Simulation summary

With HSEsol, we obtain for Pt$_3$Pd$_2$ [I4/mmm] a calculated E$_{gap}$ of 0.00 eV. With r2SCAN meta-GGA, we obtain for the (100) surface of LaRhSn3 [I4mm] (4.7 Å film) a surface formation energy of 0.84 J m⁻². Calculations on SrW$_2$O$_6$ [C2/m] with DFT (PBEsol) yield a bulk modulus of 110 GPa. Calculations on Au$_8$ZnAl$_2$(001) [P$\bar{1}$] (t$_{film}$ = 6.6 Å) with r2SCAN meta-GGA yield a D(E) averaged from about 0.2 eV below to about 0.2 eV above E$_F$ of 0.295 states/eV per atom. Calculations on Ga$_7$Te$_{10}$ [R32] with B1WC yield a calculated width of the largest electronic gap close to E$_F$ of 1.718 eV and a calculated E$_{gap}$ (HOMO-LUMO) of 1.718 eV. With r²SCAN+D3(BJ), we obtain for an ultrathin sheet of ZrGeSeTe$_3$ [Cmc2$_1$] (2 layers thick) a conduction-band effective mass of 0.49 m0. With AM05, we obtain for Mg$_5$ZrTa$_3$ [Imm2] a D(E) averaged from about 0.4 eV below to about 0.4 eV above E$_F$ of 0.599 states/eV per atom. Calculations on HfZr$_2$N(010) [Immm] (t$_{film}$ = 6.6 Å) with DFT-LDA yield a vacuum work function of 3.05 eV. With r²SCAN+SOC, we obtain for ordered Ta$_{0.5}$Nb$_{0.5}$W [F$\bar{4}$3m] an enthalpy of formation of -0.06 eV atom⁻¹. With PET-OMAD-S (machine-learned potential), we obtain for a neutral K-on-Rb antisite defect in ordered Rb0.5K0.5CdAs [P-3m1, #164] (pure-element reservoirs, 24-atom supercell) an E$_{form}$ of 0.00 eV. Calculations on Hg substituting for Zn (next to 12 Zn) in VZn7 [Fm-3m] (1 in 28) with DFT-LDA yield a D(E) averaged from about 0.4 eV below to about 0.4 eV above E$_F$ of 0.498 states/eV per atom, a total spin moment per cell of 0.000 μB and a highest spin moment of any atom of 0.000 μB. Calculations on Hf$_2$VGe$_2$ [P4/mbm] with DFT (PBEsol) yield a Debye temperature (elastic) of 388.5 K. Calculations on the (110) surface of IrRhAl2 [Fm-3m] (10.5 Å film) with BEEF-vdW yield a vacuum work function of 5.17 eV. Calculations on the (001) surface of Pt8PdAl2 [C2/m] (17.8 Å film) with WC (remark: doubtful: it includes the strain energy of another functional's geometry) yield a surface formation energy of 2.27 J m⁻². With r²SCAN+SOC, we obtain for a neutral W vacancy (4-fold site) in W4C3 [I4/mmm] (35-atom cell) a D(E) averaged from about 0.4 eV below to about 0.4 eV above E$_F$ of 0.388 states/eV per atom. Calculations on Ti$_2$NbCu$_{12}$ [I4/m] with r2SCAN meta-GGA yield a D(E) averaged from about 0.4 eV below to about 0.4 eV above E$_F$ of 0.542 states/eV per atom and an excess enthalpy over a mechanical mixture of I4/m NbCu$_4$ and I4/m TiCu$_4$ of 5.641 meV/atom. With PET-MAD-S 1.6 (machine-learned potential), we obtain for CaMgHg$_2$Al$_2$ [C2/m] an atomic volume of 21.5 Å³/atom. Calculations on half-Heusler YbPtSb(110) (t$_{film}$ = 6.9 Å) with r2SCAN meta-GGA yield a calculated E$_{gap}$ of 0.00 eV. Calculations on a P$_{As}$ center (5-fold site) in HfZrTiPdNi$_3$As$_4$ [P1] (1/12 substitution) with r2SCAN meta-GGA yield an a of 3.772 angstrom, a b-axis lattice constant of 6.387 angstrom, a cell parameter along the c axis of 7.274 angstrom, an avg. dopant–NN distance (5 neighbors) of 2.345 angstrom and a volume change per atom of -0.595 %. With DFT-LDA, we obtain for Zr$_4$S$_5$SeTe$_2$ [Pm] a D(E) averaged from about 0.4 eV below to about 0.4 eV above E$_F$ of 0.209 states/eV per atom. Calculations on an ultrathin sheet of Hf$_3$VTe$_8$ [R$\bar{3}$m] (2 layers thick) with r²SCAN+D3(BJ) yield a D(E) averaged from about 0.2 eV below to about 0.2 eV above E$_F$ of 0.399 states/eV per atom and a spin polarization near E$_F$ of 66.98 %. Calculations on a Va$_{Ge}$ (q = 0) center (next to 2 Ge and 2 Si) in ordered Ge$_{0.6}$Si$_{0.4}$ [I4$_1$/amd] (30-site supercell) with DFT (PBEsol) (remark: doubtful: a label or description may not fit the structure that was computed) yield a calculated E$_{gap}$ (HOMO-LUMO) of 0.000 eV. With r²SCAN+SOC, we obtain for a Lu$_{Ba}$ center in BaLaSi$_2$ [P2$_1$/m] (1/8 substitution) (remark: doubtful: it includes the strain energy of another functional's geometry) a substitutional energy of 0.61 eV. With r2SCAN meta-GGA, we obtain for a neutral Fe vacancy (site 3 of 3) in Fe3Co4Ga [P4/mmm] (32-atom cell) a D(E) averaged from about 0.4 eV below to about 0.4 eV above E$_F$ of 0.516 states/eV per atom, a spin polarization near E$_F$ of -38.08 %, a total spin moment per cell of 54.71 μB and a highest spin moment of any atom of 3.007 μB. Calculations on a Zr$_{La}$ center in LaCo$_4$Al [P$\bar{6}$m2] (1/6 substitution) with DFT (PBEsol) yield an a of 5.060 angstrom, a cell parameter along the c axis of 3.826 angstrom, an avg. dopant–NN distance (18 neighbors) of 3.004 angstrom and a volume change per atom of -1.892 %. Calculations on SrYPb$_6$ [Fm$\bar{3}$m] with HSE06 hybrid DFT yield a calculated E$_{gap}$ of 0.00 eV. With DFT (PBEsol), we obtain for CrNiN$_2$(110) [I$\bar{4}$2d] (t$_{film}$ = 7.6 Å) an average nearest-neighbor distance ⟨d$_{NN}$⟩ of 1.779 angstrom, a film thickness (nucleus to nucleus) of 6.303 angstrom and a minimum atomic pair distance r$_{min}$ of 1.658 angstrom. With mBEEF, we obtain for a Cu$_{i}$ (q = 0) center in YPt$_2$Cu$_2$ [I4/mmm] (25-atom cell, μ$_i$ = μ$_i$(pure element)) (remark: doubtful: it includes the strain energy of another functional's geometry) an E$_{form}$ of 0.58 eV. Calculations on HgZnSSe [Pm] with rVV10 yield a calculated E$_{gap}$ (HOMO-LUMO) of 0.054 eV. Calculations on a Va$_{Pt}$ (q = 0) center (site 2 of 3) in Pt$_5$Pd$_3$ [P4/mmm] (32-site supercell) with DFT (PBEsol) yield a D(E) averaged from about 0.4 eV below to about 0.4 eV above E$_F$ of 1.493 states/eV per atom. With DFT (PBEsol), we obtain for ScU$_3$Cu$_8$Si$_8$ [I4mm] a ρ of 8.256 g/cm^3, an average nearest-neighbor distance ⟨d$_{NN}$⟩ of 2.442 angstrom, an a of 5.590 angstrom, a cell parameter along the c axis of 19.21 angstrom, a mean U–neighbor distance (16 nearest neighbors) of 3.064 angstrom and a mean Sc–neighbor distance (16 nearest neighbors) of 3.060 angstrom. With DFT-LDA, we obtain for Ba3LaO4 [C2/m] (remark: doubtful: it includes the strain energy of another functional's geometry) an enthalpy of formation of -3.01 eV atom⁻¹.